Computed values

TM predicts that neutral antimony on the indium site (Sb_In) (site 3 of 5) in rhombohedral Ga2In5As2Sb5 in R3m (42-atom simulation cell) has a density of states within about 0.4 eV of the Fermi energy of 0.111 states/eV per atom.